Computed values

With r2SCAN meta-GGA, we obtain for MoAl [Fd-3m] a molybdenum 4d occupation number per atom of 5.5, a centroid of the occupied Mo 4d PDOS (E$_F$ = 0) of -2.38 eV, an aluminum 3p occupation number per atom of 2.1 and a centroid of the occupied Al 3p PDOS (E$_F$ = 0) of -3.87 eV.
Calculations on BaZnBi$_2$ [P4/nmm] with r2SCAN+rVV10 yield a bismuth 6p occupation number per atom of 4.1 and a centroid of the occupied Bi 6p PDOS (E$_F$ = 0) of -2.16 eV.
Calculations on Ti$_2$Co$_3$Ga$_2$ [R$\bar{3}$m] with r2SCAN meta-GGA yield a titanium 3d occupation number per atom of 2.9, a centroid of the occupied Ti 3d PDOS (E$_F$ = 0) of -2.35 eV, a cobalt 3d occupation number per atom of 7.9, a centroid of the occupied Co 3d PDOS (E$_F$ = 0) of -2.05 eV, a gallium 4s occupation number per atom of 1.1 and a centroid of the occupied Ga 4s PDOS (E$_F$ = 0) of -7.18 eV.
Calculations on LaPd$_5$Si$_2$ [Immm] with r2SCAN meta-GGA yield a lanthanum 5d occupation number per atom of 2.0, a centroid of the occupied La 5d PDOS (E$_F$ = 0) of -2.71 eV, a lanthanum 4f occupation number per atom of 0.2, a centroid of the occupied La 4f PDOS (E$_F$ = 0) of -2.30 eV, a palladium 4d occupation number per atom of 9.3 and a centroid of the occupied Pd 4d PDOS (E$_F$ = 0) of -3.60 eV.
Calculations on calcium peroxide (CaO$_2$) [Pna2$_1$] with r2SCAN meta-GGA yield an oxygen 2p occupation number per atom of 4.7 and an occupied O 2p band centre relative to the VBM of -2.92 eV.
Calculations on La$_2$HfSe$_5$ [Pnma] with r2SCAN meta-GGA yield a lanthanum 5d occupation number per atom of 1.8, a lanthanum 4f occupation number per atom of 0.2, an occupied La 4f band centre relative to the VBM of -1.80 eV, a hafnium 5d occupation number per atom of 2.6, a selenium 4p occupation number per atom of 4.6 and an occupied Se 4p band centre relative to the VBM of -2.60 eV.
Calculations on Mg$_5$Au$_4$Ga$_4$ [I4/m] with r2SCAN meta-GGA yield a gold 5d occupation number per atom of 9.7, a centroid of the occupied Au 5d PDOS (E$_F$ = 0) of -5.46 eV, a gallium 4s occupation number per atom of 1.4, a centroid of the occupied Ga 4s PDOS (E$_F$ = 0) of -6.14 eV, a gallium 4p occupation number per atom of 2.5 and a centroid of the occupied Ga 4p PDOS (E$_F$ = 0) of -4.11 eV.
With r2SCAN meta-GGA, we obtain for BYNO (Ba$_2$YNbO$_6$) [C2/m] a barium 5p occupation number per atom of 5.9, an occupied Ba 5p band centre relative to the VBM of -10.62 eV, an yttrium 4d occupation number per atom of 1.3, an occupied Y 4d band centre relative to the VBM of -2.27 eV, a niobium 4d occupation number per atom of 2.6 and an occupied Nb 4d band centre relative to the VBM of -3.12 eV.
Calculations on LaCo$_2$Zn$_2$ [C2/m] with r2SCAN meta-GGA yield a lanthanum 5d occupation number per atom of 2.6, a centroid of the occupied La 5d PDOS (E$_F$ = 0) of -2.41 eV, a lanthanum 4f occupation number per atom of 0.2, a centroid of the occupied La 4f PDOS (E$_F$ = 0) of -1.64 eV, a cobalt 3d occupation number per atom of 7.9 and a centroid of the occupied Co 3d PDOS (E$_F$ = 0) of -2.23 eV.
With r2SCAN meta-GGA, we obtain for Y$_2$MgIn [P4/mmm] an yttrium 4d occupation number per atom of 2.3, a centroid of the occupied Y 4d PDOS (E$_F$ = 0) of -1.43 eV, an indium 5s occupation number per atom of 1.2, a centroid of the occupied In 5s PDOS (E$_F$ = 0) of -5.76 eV, an indium 5p occupation number per atom of 2.6 and a centroid of the occupied In 5p PDOS (E$_F$ = 0) of -1.91 eV.
Calculations on TlGaTeO$_6$ [P$\bar{3}$1c] with r2SCAN meta-GGA yield a gallium 4p occupation number per atom of 0.7, an occupied Ga 4p band centre relative to the VBM of -3.45 eV, a tellurium 5s occupation number per atom of 0.7, an occupied Te 5s band centre relative to the VBM of -9.13 eV, a tellurium 5p occupation number per atom of 1.3 and an occupied Te 5p band centre relative to the VBM of -4.85 eV.
Calculations on TiAg3Zn12 [P4/mmm] with r2SCAN meta-GGA yield a titanium 3d occupation number per atom of 3.5, a centroid of the occupied Ti 3d PDOS (E$_F$ = 0) of -1.43 eV, a silver 4d occupation number per atom of 9.8, a centroid of the occupied Ag 4d PDOS (E$_F$ = 0) of -5.76 eV, a zinc 3d occupation number per atom of 10 and a centroid of the occupied Zn 3d PDOS (E$_F$ = 0) of -7.87 eV.